Simulation summary

reaction Rh(cod)(Cp)* → Rh(cyclo[CCHCHCHCH])(cod)* + H* on Rh(211) precovered with 7.9 O per nm², 1.78 nm² cell, cod: 1,5-cyclooctadiene; optB88-vdW//rev-vdW-DF2 (remark: the same calculation in rev-vdW-DF2 missed its lab check on clean surfaces' barriers; the surface itself rearranges; the layer rearranges into a higher form than its reference, and a lower one may exist); E_TS relative to the gas-phase reactant: -0.02 eV; transition-state destabilization relative to the clean surface, both energies referenced to the gas (positive = less stable): 2.43 eV
AlGa3P4 (P-43m, cubic), As-on-Ga substitution (As_Ga), ordered alloy; r2SCAN meta-GGA; number of unpaired electrons in the +2 charge state: 0.0; number of unpaired electrons in the +1 charge state: 1; number of unpaired electrons in the 0 charge state: 0.0; As local moment for q = +1 (PAW sphere): 0.08 Bohr magnetons
cleavage of CO2* into CO* and O* on Ir(211) with 7.3 CO per nm² preadsorbed, simulation cell of 1.09 nm² in the surface plane; rev-vdW-DF2 (remark: the layer has a lower arrangement that the search missed; the barrier may be too high, as the path starts above the reactants' lowest state; counts from the reactant's rearranged layer); d_TS(C-O), breaking bond: 1.72 Å; magnitude of the TS imaginary frequency with the slab atoms held fixed: 396 cm-1; total net Bader charge of the adsorbed species in the TS geometry: -0.75 e; ZPE(TS) − ZPE(reactant state): -0.07 eV
monoclinic ZrO2 (P21/c), Cl on O's site next to Hf on Zr's site, charge +1, on the O site with 3 Zr at 2.05 to 2.16 Å, atom: Hf with 6 O at 2.03 to 2.32 Å and 1 Cl at 2.42 Å, part of the defect; HSE06 ΔSCF on r2SCAN geometries (remark: such values missed their lab check, which had only other elements; the frozen core may make Hf's shifts 10 to 20% too large); Hf 4f core-level shift with respect to Hf_Zr in the 0 charge state: 0.27 eV
clean TiO2(110) surface of rutile, reaction MeOH → OMe* + H* (dissociative adsorption), 1.15 nm² slab cell; r2SCAN+rVV10 (remark: this method missed its lab check on barriers; sensitive to the slab's thickness); activation energy with respect to the adsorbed reactant: 0.18 eV; E_TS relative to separated reactants: -1.20 eV; reverse activation barrier E_a(rev): 0.35 eV
MoOBr2* dissociation into MoOBr* and Br* on Si-terminated Mo3Si(110) with 11.8 preadsorbed O atoms per nm², simulation cell of 1.35 nm² in the surface plane; harmonic transition-state theory on r2SCAN+rVV10//rev-vdW-DF2 (remark: the same calculation in rev-vdW-DF2 missed its lab check on clean surfaces' barriers; the surface itself rearranges; the layer rearranges into a higher form than its reference, and a lower one may exist; the layer has a lower arrangement that the search missed; the saddle has no imaginary mode on a rigid slab); log10(k_1/s⁻¹), forward step, T = 200 °C: 10.0; log10(k_1/s⁻¹), forward step, T = 300 °C: 10.4; log10(k_1/s⁻¹), forward step, T = 400 °C: 10.7
one adsorbed Ti atom on an Pd(100) substrate; DFT (PBEsol) (remark: the adatom is metastable, as it's lower once it enters or rearranges the surface); exchange-reaction energy with a surface atom: -0.436 eV
O-site Cl dopant in amorphous InGaZnO (In/Ga/Zn = 2/3/1), site: O, original neighbors: Ga 1.88 Å, Ga 2.02 Å, Zn 2.12 Å, In 2.22 Å; HSE06 hybrid DFT (remark: a learned potential made the glass; not checked against measurements; one site in one model; includes a lasting rearrangement of the glass); ΔE_rxn of O vacancy filling (½Cl2 reference, charge 0 → +1, E_F = E_C, negative when favored): -1.87 eV; ΔE_rxn of O vacancy filling (½Cl2 reference, charge +2 → +1, E_F = E_C, negative when favored): -1.42 eV
gaseous WOCl4(NHMe2), name: tetrachloro(dimethylamine)oxotungsten; binary-encounter-Bethe (BEB) theory on G0W0 levels//ωB97X-D3(BJ) (remark: not checked against measurements); 100 eV total electron ionisation (EI) cross-section: 27.4 Å²; 200 eV total electron ionisation (EI) cross-section: 21.6 Å²; 500 eV total electron ionisation (EI) cross-section: 12.6 Å²; 1000 eV total electron ionisation (EI) cross-section: 7.64 Å²
zinc monoxide, In-N pair (In_Zn–N_O), charge +1, spin 1/2, about C1 symmetry, nucleus: Zn with 3 O at 1.93 to 1.96 Å and 1 N at 2.12 Å, 2.12 Å from the atom with the most spin; DD-PBE0 on HSE06 geometries; quadrupole coupling constant of ⁶⁷Zn: 36.2 MHz; spin density integrated over the atom's Voronoi cell: 0.065 electrons
adsorption structure of TiF4 on bare, non-hydroxylated m-HfO2(-111), 0.76 intact molecules per nm²; HSE06-D3//r2SCAN+rVV10 (remark: not checked against measurements); adsorption energy E_ads (negative = exothermic): -2.98 eV
single Co adatom on 1L-MoSe2; DFT (PBEsol) (remark: the same calculation in r2SCAN+rVV10 missed its lab check on barriers; assumes that the spin changes freely along the path); lowest-barrier direction's hop activation energy: 1.425 eV